According to LAK on r²SCAN geometries, an O atom (bonded to 1 In, 2 Ga and 1 Zn; 3.03 Å from the defect) at interstitial H (charge -1; as a hydroxyl; nearest metals Ga at 2.4 Å, Ga at 2.5 Å, Zn at 2.5 Å, In at 2.7 Å and In at 2.7 Å) in non-crystalline In–Ga–Zn oxide with [In]:[Ga]:[Zn] = 3:2:1 (remark: such values missed their lab check; a learned potential made the glass; it may ionize in a larger cell; metals trap two of the electrons, and in HSE06 such forms are almost never as stable as charge +1) has a ¹⁷O quadrupole coupling C_Q (eQV_zz/h) of -2.55 MHz.
At the r2SCAN meta-GGA level, an O atom (bonded to 3 In; 2.86 Å from the defect) at an O vacancy (charge +2; the missing O was bonded to 2 In and 1 Ga; nearest metals Ga at 2.0 Å, In at 2.2 Å, In at 2.6 Å, In at 3.0 Å and Ga at 3.4 Å) in amorphous InGaO_x (In/Ga = 2/1) (remark: such values missed their lab check; a learned potential made the glass) shows a ¹⁷O quadrupole coupling C_Q (eQV_zz/h) of 3.84 MHz and an asymmetry parameter of the nuclear quadrupole interaction of 0.54.
At the r2SCAN meta-GGA level, an O atom (bonded to 2 In and 2 Ga; 3.16 Å from the defect) at an O vacancy holding one H (charge -1; as H on metal; the missing O was bonded to 2 In and 1 Ga; nearest metals In at 1.6 Å, Ga at 1.8 Å, In at 2.5 Å, Ga at 3.1 Å and Ga at 3.3 Å) in amorphous InGaO_x (In/Ga = 1/2) (remark: such values missed their lab check; a learned potential made the glass; metals trap two of the electrons, and in HSE06 such forms are almost never as stable as charge +1) shows a ¹⁷O quadrupole coupling C_Q (eQV_zz/h) of 2.42 MHz and an asymmetry parameter of the nuclear quadrupole interaction of 0.66.
At the LAK on r²SCAN geometries level, an O atom (bonded to 2 Ga and 1 Zn at 1.83 to 1.96 Å) in amorphous GaZnO_x (Ga/Zn = 1/1) (non-defective cell, melt-quench realization 3) (remark: such values missed their lab check; a learned potential made the glass) shows a ¹⁷O quadrupole coupling C_Q (eQV_zz/h) of 5.02 MHz.
According to r²SCAN with semicore states, an O atom (bonded to 4 Zn at 1.93 to 2.04 Å) in amorphous Ga-Zn oxide (Ga:Zn = 1:5) (defect-free, quenched sample 7) (remark: such values missed their lab check; a learned potential made the glass) has a ¹⁷O quadrupole coupling C_Q (eQV_zz/h) of 2.47 MHz.
At the LAK on r²SCAN geometries level, an O atom (bonded to 2 In and 1 Ga; 3.83 Å from the defect) at an O vacancy holding one H (charge +1; as H on metal; the missing O was bonded to 1 In and 2 Ga; nearest metals Ga at 1.9 Å, In at 2.1 Å, Ga at 2.4 Å, Zn at 2.8 Å and In at 3.6 Å) in non-crystalline In–Ga–Zn oxide with [In]:[Ga]:[Zn] = 1:2:1 (remark: such values missed their lab check; a learned potential made the glass) shows a ¹⁷O quadrupole coupling C_Q (eQV_zz/h) of 4.68 MHz.
According to r2SCAN meta-GGA, an O atom (bonded to 3 Ga; 3.28 Å from the defect) at interstitial H (charge -1; as a hydroxyl; nearest metals Ga at 2.2 Å, Ga at 2.3 Å, In at 2.7 Å, Ga at 3.3 Å and Ga at 3.6 Å) in amorphous InGaO_x (In/Ga = 1/5) (remark: such values missed their lab check; a learned potential made the glass; the structure isn't a minimum in HSE06; it may ionize in a larger cell; metals trap two of the electrons, and in HSE06 such forms are almost never as stable as charge +1) has a ¹⁷O quadrupole coupling C_Q (eQV_zz/h) of 5.67 MHz and an asymmetry parameter of the nuclear quadrupole interaction of 0.38.
At the HSE06 on r²SCAN geometries level, an O atom (bonded to 1 Ga and 2 Zn; 1.96 Å from the defect) at an O vacancy (charge +2; the missing O was bonded to 2 Ga and 1 Zn; nearest metals Ga at 1.9 Å, Ga at 2.0 Å, Zn at 2.0 Å, Zn at 3.2 Å and Ga at 3.3 Å) in amorphous GaZnO_x (Ga/Zn = 2/1) (remark: such values missed their lab check; a learned potential made the glass; includes a lasting rearrangement of the glass) shows a ¹⁷O quadrupole coupling C_Q (eQV_zz/h) of 5.55 MHz.
At the r2SCAN meta-GGA level, an O atom (bonded to 3 In; 2.68 Å from the defect) at interstitial H (charge -1; as H on metal; nearest metals In at 1.7 Å, Ga at 2.6 Å, In at 2.7 Å, Ga at 2.8 Å and Zn at 2.8 Å) in non-crystalline In–Ga–Zn oxide with [In]:[Ga]:[Zn] = 1:4:1 (remark: such values missed their lab check; a learned potential made the glass; usually not the lowest form at this charge; the sign means little, as η is near 1) shows a ¹⁷O quadrupole coupling C_Q (eQV_zz/h) of 3.03 MHz and an asymmetry parameter of the nuclear quadrupole interaction of 0.96.
At the r²SCAN with semicore states level, an O atom (bonded to 2 In and 1 Ga at 2.04 to 2.22 Å) in amorphous InGaO_x (In/Ga = 3/1) (non-defective cell, melt-quench realization 8) (remark: such values missed their lab check; a learned potential made the glass) shows a ¹⁷O quadrupole coupling C_Q (eQV_zz/h) of 5.03 MHz.
At the HSE06 on r²SCAN geometries level, an O atom (bonded to 3 In and 1 Zn; 2.26 Å from the defect) at interstitial H (charge +1; as a hydroxyl; nearest metals In at 2.5 Å, In at 2.5 Å, In at 2.6 Å, In at 2.7 Å and In at 3.5 Å) in amorphous InZnO_x (In/Zn = 1/2) (remark: such values missed their lab check; a learned potential made the glass; includes a lasting rearrangement of the glass) shows a ¹⁷O quadrupole coupling C_Q (eQV_zz/h) of -2.67 MHz.
At the LAK on r²SCAN geometries level, an O atom (bonded to 3 In; 3.10 Å from the defect) at interstitial H (charge +1; as a hydroxyl; nearest metals In at 2.8 Å, Zn at 2.8 Å, In at 2.9 Å, Ga at 3.4 Å and In at 3.7 Å) in amorphous In-Ga-Zn oxide (In:Ga:Zn = 10:1:1) (remark: such values missed their lab check; a learned potential made the glass; includes a lasting rearrangement of the glass; the sign means little, as η is near 1) shows a ¹⁷O quadrupole coupling C_Q (eQV_zz/h) of 4.30 MHz.